Calculated properties

Task: estimate the r2SCAN+rVV10 result for the (111) surface of CoSi₂, terminated by a Si-Co-Si trilayer and initially bare, after adsorbing 0.9 S per square nanometre (1.10 nm² slab cell).
Answer: initial mean Bader charge of surface Si later bonded to 1 added S 0.41 e, mean atoms-in-molecules (AIM) Bader charge after the modification for surface Si having 1 added S in its coordination shell 1.05 e, initial mean bond distance to back-bonded Co neighbors, intact bonds, for surface Si that takes up 1 added S 2.264 Å and mean bond distance from surface Si carrying 1 added S to its back-bonded Co neighbours, intact bonds, after modification 2.289 Å

Q: What does PBEsol on HSE06 geometries give for a regular Si-Si bond with added 2 H (charge +2; 0.6 Å into the Si from the interface; nearest its centre are H at 0.7 Å, Si at 1.3 Å and O at 2.2 Å) in a stack of Si(001)–Si₄O₅N₂ interface (remark: atoms' shifts narrowly missed their lab check; one small model of the interface)?
A: The defect-induced initial-state O 1s core-level shift for one atom 3.4 Å from the defect center is 0.90 eV, the defect-induced initial-state N 1s core-level shift for one atom 3.5 Å from the defect center is 1.04 eV, the defect-induced initial-state Si 2p core-level shift for one atom 3.8 Å from the defect center is 0.71 eV, the defect-induced initial-state Si 2p core-level shift for one atom 4.2 Å from the defect center is 0.73 eV, the defect-induced initial-state Si 2p core-level shift for one atom 4.9 Å from the defect center is 1.20 eV and the defect-induced initial-state O 1s core-level shift for one atom 5.1 Å from the defect center is 0.97 eV.

Q: What does HSE06 give for the (Y_Al + V_N) complex in AlN (charge -2, spin 1/2, about Cs symmetry, nucleus: Al with 3 N at 1.93 to 1.98 Å, 2.8 Å from the atom with the most spin)?
A: The quadrupole coupling constant C_Q(²⁷Al) is -10.3 MHz, the EFG asymmetry parameter η is 0.53, the net spin within the atom's Voronoi cell is 0.075 electrons, the s-orbital spin population in the atom's PAW sphere is -0.006 electrons, the PAW-sphere p spin population of the atom is 0.003 electrons and the atomic d spin population ρ_d (PAW sphere) is 0.009 electrons.

Task: estimate the r2SCAN on HSE06 geometries result for the (Fe_Ga + In_Ga) complex in beta-Ga₂O₃ (charge +1, spin 2, on the Ga site with 6 O at a mean 2.00 Å and the Ga site with 6 O at a mean 2.00 Å, about C1 symmetry, nucleus: O with 1 Fe at 1.85 Å and 2 Ga at 1.88 to 2.01 Å, 1.85 Å from the atom with the most spin) (remark: the ground state is unsure).
Answer: ¹⁷O quadrupole coupling constant 4.85 MHz and net spin within the atom's Voronoi cell 0.095 electrons

Q: What does LAK on r2SCAN geometries give for an H atom (neighbours Ga at 1.55 Å (which has 3 O); nearest O at 2.48 and 2.49 Å) at an O vacancy with one H 3.9 Å away (charge 0; as H on metal; the missing O was bonded to 2 Ga and 1 Zn; the metals nearest to the vacant site are Zn at 1.4 Å, Ga at 1.9 Å, Ga at 2.3 Å, Zn at 3.1 Å and Zn at 3.7 Å) in a-In–Ga–Zn–O with cation ratio In:Ga:Zn = 1:3:2 (remark: a learned potential made the glass; this form is never the stable one in HSE06)?
A: The s-orbital spin population in the atom's PAW sphere is 0.000 electrons.

Q: What does r2SCAN+rVV10//rev-vdW-DF2 give for SiH₂Cl₂* → SiH₂Cl* + Cl* on Ni/Si-terminated NiSi(111) with 1.7 preadsorbed CH₂CHCH₂ per nm² (slab cell with a surface area of 1.16 nm²) (remark: not checked against measurements)?
A: The energy change of the surface reaction, each species adsorbed on its own is -1.58 eV.

Task: estimate the LAK on r2SCAN geometries result for an O atom (bonded to 1 In and 3 Zn at 1.94 to 2.16 Å) in a-In–Ga–Zn–O with cation ratio In:Ga:Zn = 2:1:3 (defect-free, melt-quenched sample 3) (remark: such values missed their lab check; a learned potential made the glass; the sign means little, as η is near 1).
Answer: electric quadrupole coupling constant C_Q of the O-17 nucleus 1.73 MHz

Q: What does r2SCAN+rVV10 give for the reaction O(g) → O(surface) on cubic-phase TaN (100) surface, bare before adsorption, with 15.6 × 10¹⁴ O atoms/cm² adsorbed (0.77 nm² slab cell) (remark: not checked against measurements; a rebuilt layer, which a real surface needn't reach; r2SCAN+rVV10's magnetism here may be an artefact; the slab may be too thin; the starting surface has a lower form)?
A: The ΔE_r averaged over coverage from 0 to this value is -7.20 eV.

Q: What does LAK ΔSCF on r2SCAN geometries give for a metal with a share of the trapped electrons at an O vacancy (charge 0) in amorphous InGaO_x (In/Ga = 3/1) (remark: not checked against measurements; a learned potential made the glass; most sites may ionize in a larger cell; some sites aren't minima in HSE06; some sites include a lasting rearrangement of the glass)?
A: The In 3d BE shift vs. the defect-free film's In mean (average of 36 In sites) is -0.35 eV, the ΔE_B(In 3d) relative to the In average in the defect-free film (minimum of 36 In sites) is -0.72 eV, the In 3d BE shift vs. the defect-free film's In mean (highest of 36 sites occupied by In) is 0.17 eV, the site-to-site variation (1σ) in the In 3d core-level shift across the 36 sites where the atom in question is In is 0.20 eV, the mean In 3d core-level binding-energy shift over the 5 sites bonded to 3 O (relative to the In mean in the defect-free film) is -0.30 eV and the mean In 3d core-level binding-energy shift over the 17 sites bonded to 4 O (relative to the In mean in the defect-free film) is -0.38 eV.

Q: What does CCSD(T)//ωB97X-D3(BJ) give for the gas-phase dissociative electron attachment e⁻ + TaEtCl4 → TaEtCl3 + Cl⁻ (remark: not checked against measurements)?
A: The thermochemical threshold at 0 K is 0.34 eV.

Task: estimate the DD-PBE0 on HSE06 geometries result for the (B_C + B_C) complex in β-SiC (3C phase, +1 charge state, spin-1/2 state, near-Cs symmetry) (remark: probably depends on the cell's size).
Answer: total net spin on boron atoms 0.22 electrons, total net spin on carbon atoms 0.64 electrons and total net spin on silicon atoms 0.14 electrons

Task: estimate the PBEsol on HSE06 geometries result for interstitial Zn in diamond-cubic Ge (Fd-3m) (at the measured lattice, charge +1, spin 1/2, about Td symmetry, nucleus: Ge with 4 Ge at 2.44 to 2.45 Å, 10.11 Å from the atom with the most spin, mean of 12 alike) (remark: probably depends on the cell's size).
Answer: net spin within the atom's Voronoi cell 0.005 electrons

Task: estimate the r2SCAN+rVV10 result for the band of the C-H stretch of CH bonded to two C and Ru (the lower in wavenumber of 2 such; one mode per cell) at the reacting site after the step Ru(EtCp)2 → C14H17Ru* + H* (Ru(EtCp)2 dissociates at a C-H bond of an ethyl's CH3) on clean Ir(111) (1.0 nm² per periodic cell) (remark: the product may have lower forms).
Answer: average length of the stretching bonds 1.084 Å and Cartesian interatomic force constant along the bond 32.8 eV/Å²

Q: What does HSE06 ΔSCF on r2SCAN+rVV10 geometries give for a surface Ti atom (bonded to 4 O, and to O of the adsorbate; 1.5 Å below the adsorbate-free surface's top heavy atom) beside reacted butanal (turned into C4H9O2 (with OH from the slab, on Ti)) on hydroxylated anatase TiO2(001), with 4.7 terminal OH per nm² (coverage 0.78 per nm²) (remark: the real surface's full reconstruction is left out; its calibration, in a metal, may not carry over; other products may be lower; less sure for a transition metal in a compound)?
A: The E_B(Ti 2p3/2) (adsorbate-free surface E_vac = 0, calibrated to one experimental line) is 463.38 eV.

Task: estimate the DD-PBE0 on HSE06 geometries result for the (F_O + Sr_Hf) complex in o-HfO₂ (Pca2₁, No. 29) (charge 0, spin 1/2, on the O site with 3 Hf at a mean 2.10 Å, about C1 symmetry, nucleus: Hf with 7 O at 2.02 to 2.27 Å, 2.08 Å from the atom with the most spin) (remark: this charge is never the stable one; the electron may be partly the host's own; the isotropic part lacks core polarization).
Answer: Hf-177 isotropic HFCC -24.8 MHz and axial part (A∥ − A_iso)/2 of the ¹⁷⁷Hf hyperfine tensor -0.77 MHz

Task: estimate the rev-vdW-DF2 result for an ordered monolayer of C6H6O (R-OH → RO* + ½ H2, R = phenyl) on clean Ni(111) (areal density 3.85 nm⁻², 2-molecule supercell) (remark: a ring has leant over, and binds through its carbons).
Answer: mean count of surface attachment bonds 5 per molecule, average adsorbate–substrate bond length d(O–Ni) 2.00 Å and average adsorbate–substrate bond length d(C–Ni) 2.09 Å

Task: estimate the r2SCAN on r2SCAN+rVV10 geometries result for a Si atom (in Cl3Si; bonded to 3 Cl, and to 2 Rh of the surface) of the adsorbed product of the step SiCl4 → SiCl3* + Cl* on bare Rh(111) (coverage 1.01 per nm²) (remark: the product may have lower forms).
Answer: ground-state QTAIM charge of Si 2.25 e, QTAIM charge of Si in the presence of the core hole, including the hole's charge 1.35 e and extra electrons in the adsorbate's Bader volumes with the core hole relative to the ground state (overestimate of charge transfer) 1.24

Task: estimate the HSE06 result for the point defect Pb_Zr in monoclinic ZrO₂ (charge -1, spin 1/2, about C1 symmetry, nucleus: O with 3 Zr at 2.13 to 2.21 Å and 1 Pb at 2.31 Å, 2.31 Å from the atom with the most spin) (remark: this charge is never the stable one).
Answer: PAW-sphere p spin population of the atom 0.085 electrons

Task: estimate the PBEsol result for the band of the O-H stretch of hydrogen-bonded OH bonded to Si (one mode per cell) at the reacting site before the step Hf-O-H* + Hf(NMe2)4 → Hf-O-Hf(NMe2)3* + HNMe2 (earlier: HfCl4 binds at O-H and loses Cl as HCl, then H2O replaces the grafted group's Cl with OH, releasing HCl (three times)) on hydroxylated (101) face of α-cristobalite SiO₂ with 4.9 OH nm⁻² present as single silanols (1.6 nm² per periodic cell) (remark: such values missed their lab check in r2SCAN+rVV10).
Answer: harmonic vibrational frequency 3110 cm⁻¹

Q: What does LAK on r2SCAN geometries give for a Zn atom (bonded to 4 O; 3.54 Å from the defect) at an O vacancy holding two H (charge 0; as two H on metals; the missing O was bonded to 1 In and 3 Zn; nearest metals Zn at 1.9 Å, Zn at 2.0 Å, In at 2.1 Å, Zn at 2.7 Å and Zn at 2.9 Å) in amorphous InZnO_x (In/Zn = 1/2) (remark: such values missed their lab check; a learned potential made the glass)?
A: The electric quadrupole interaction constant C_Q(⁶⁷Zn) is 34.9 MHz.

Q: What does PBEsol give for the band of the antisymmetric Ti-N stretch of NH bonded to three Ti (mixed with the antisymmetric Ti-N stretch of N bonded to Mo and three Ti; 13 modes per cell) at the reacting site after the step N-H* + MoO2Cl2 → N-MoO2Cl* + HCl on NH-terminated TiN(111), with NH occupying all the next-layer N sites (0.9 nm² per periodic cell) (remark: an idealized termination; the product may have lower forms)?
A: The average length of the stretching bonds is 2.024 Å.

Task: estimate the HSE06 (relaxed in HSE06) + transition-state theory with r2SCAN prefactors result for a substitutional fluorine impurity (F_O) in amorphous InGaZnO₄ prepared by melt quenching at 3 K/ps (mean value over the sites) (remark: a learned potential made the glass; not checked against measurements; a lower hop is often missed; one hop doesn't show how mobile it is).
Answer: log10 k_hop for F relocating by its lowest-barrier hop, k in s⁻¹, q = +1, 100 °C -8.5, log10 k_hop for F relocating by its lowest-barrier hop, k in s⁻¹, q = +1, 250 °C -2.2 and log10 k_hop for F relocating by its lowest-barrier hop, k in s⁻¹, q = +1, 400 °C 1.3

Q: What does PBEsol give for Be/Ti co-substituted wurtzite GaN with cation-site fractions of 4.17% Be and 4.17% Ti (zero stress, single Ga₄₄Be₂Ti₂N₄₈ SQS, homogeneous polarization switching via the nonpolar h-BN-like phase) (remark: not checked against measurements)?
A: The energy barrier for polarization reversal is 413.7 meV per formula unit, the relative energy of the reversed state (initial state = 0, dopants not redistributed) is -0.7 meV per formula unit and the ½ΔP on switching, c-axis component is 134.2 μC cm⁻².

Q: What does harmonic transition-state theory on rev-vdW-DF2 give for Mo((CH₃)₃CN)2(NH₃)(ads) → Mo((CH₃)₃CN)2(ads) + NH₃(ads) on the Mo/N-terminated β-Mo₂N(001) surface (remark: this method missed its lab check on barriers; the program warned about an electronic state)?
A: The log₁₀ of the forward rate constant k_f (s⁻¹) at 200 °C is 11.2, the log₁₀ of the forward rate constant k_f (s⁻¹) at 300 °C is 11.7, the log₁₀ of the forward rate constant k_f (s⁻¹) at 400 °C is 12.0 and the lg(k_rev/s⁻¹) at 300 °C, site-normalised, unit coverages is 4.9.

Task: estimate the optB86b-vdW on r2SCAN geometries result for vacancy-assisted nickel migration in cubic W (Pm-3n, No. 223) (replacing tungsten, with a tungsten-site vacancy as its partner) (remark: not checked against measurements).
Answer: barrier to migration parallel to the (001) plane 2.79 eV, upper bound on the migration barrier for three-dimensional diffusion 2.81 eV, maximum saddle-point energy of the dopant-moving jumps, with the lowest dopant–vacancy pair as zero 2.70 eV and solute–vacancy binding energy (positive = attractive) 0.11 eV

Task: estimate the r2SCAN ΔSCF on r2SCAN+rVV10 geometries result for a surface Al atom (bonded to 4 O, and to O of the adsorbate; 1.1 Å below the adsorbate-free surface's top heavy atom) beside intact adsorbed MeOH on bare amorphous Al2O3 (coverage 0.90 per nm²) (remark: one small patch, and a learned potential made the glass; at best metastable, as a reacted form is lower).
Answer: binding energy offset of the aluminum 2p3/2 photoemission peak from the substrate's own peak 0.42 eV, initial-state contribution to the Al 2p3/2 core-level shift relative to the substrate peak 0.21 eV and final-state contribution to the Al 2p3/2 core-level shift relative to the substrate peak 0.21 eV

Q: What does HSE06 give for La on Hf's site next to interstitial H in HfSiO4 (I41/amd) (charge +2, spin 1, about C1 symmetry, nucleus: La with 8 O at 2.33 to 2.47 Å and 1 H at 2.65 Å, part of the defect, 4.78 Å from the atom with the most spin) (remark: the defect's images may have set the spin's place; the isotropic part lacks core polarization)?
A: The lanthanum-139 principal hyperfine constant closest to zero is 11.2 MHz, the ¹³⁹La A-tensor principal component (intermediate in magnitude) is 18.9 MHz and the largest-magnitude principal value of the ¹³⁹La hyperfine tensor is 23.0 MHz.

Task: estimate the HSE06 ΔSCF on r2SCAN+rVV10 geometries result for a C atom (in C2H6In; bonded to 3 H and In; C-In 2.17 Å) of the adsorbed product of the step InMe3 → InMe2* + Me* on clean InP(110) (0.68 nm⁻² coverage) (remark: not checked against measurements; the product may have lower forms).
Answer: C 1s XPS chemical shift vs. gas-phase In(CH3)3 (C bonded to 3 H and In) -0.59 eV

Task: estimate the rev-vdW-DF2 result for the reaction H2* + O* → OH* + H* on Si-terminated Mo3Si(110) precovered with 14.8 O per nm² (slab cell with a surface area of 1.35 nm²) (remark: this method missed its lab check on clean surfaces' barriers; the layer has a lower arrangement that the search missed; the surface itself rearranges).
Answer: transition-state destabilization relative to the clean surface, both energies referenced to the gas (positive = less stable) -0.31 eV

Task: estimate the PBEsol ΔSCF on HSE06 geometries result for an O atom (bonded to 1 Al at 1.74 Å and 1 Zr at 1.89 Å with an angle of 127°; bonded to the added Al; 0.5 Å into the orthorhombic Hf0.5Zr0.5O2 from the interface) at an O vacancy with 2 Al in place of Hf and Zr beside it (charge 0; 1.1 Å into the orthorhombic Hf0.5Zr0.5O2 from the interface) in a stack of o-Hf₀.₅Zr₀.₅O₂(100)/a-SiO₂ heterostructure (remark: atoms' shifts narrowly missed their lab check; one small model of the interface; the alloy is an ordered stand-in).
Answer: E_B(O 1s, with defect) − E_B(O 1s, same atom without defect) -0.25 eV, O 1s initial-state shift referenced to the same atom without the defect -0.57 eV and ΔE_B^final(O 1s), screening term only, vs. the same atom without the defect 0.32 eV

Task: estimate the r2SCAN result for an In atom (bonded to 6 O; 3.59 Å from the defect) at interstitial H (charge -1; as H on metal; nearest metals In at 1.8 Å, Zn at 2.0 Å, Ga at 2.7 Å, In at 2.8 Å and Zn at 2.9 Å) in a-In–Ga–Zn–O with cation ratio In:Ga:Zn = 3:1:2 (remark: such values missed their lab check, which had only other elements; a learned potential made the glass; usually not the lowest form at this charge; includes a lasting rearrangement of the glass).
Answer: C_Q(¹¹⁵In) 157 MHz and EFG asymmetry parameter η 0.09

Q: What does r2SCAN+rVV10 give for a free-standing (010) slab of polar orthorhombic (Pca21) Hf₀.₅Zr₀.₅O₂ with 6 cation layers (polar along c, Hf and Zr ordered in alternate layers, after adsorption of 3 H₂O on each face of the 27 Å² cell) (remark: not checked against measurements; some molecules are loosely bound and turn easily; sensitive to the arrangement of H)?
A: The average bond length of 4-fold coordinated O at the surface with the lower vacuum level is 2.17 Å, the mean Bader charge on O atoms coordinated by 4 cations on the lower-vacuum-level face is -1.34 e, the average bond distance d_avg on the lower-vacuum-level face for OH coordinated by 1 cation is 2.02 Å, the average OH Bader charge on the termination with the lower vacuum level (species bound to 1 cation) is -0.66 e, the mean length of the bonds from μ_2-OH to cations on the lower-vacuum-level face is 2.15 Å and the average Bader charge of OH bridging 2 cations on the termination with the lower vacuum level is -0.68 e.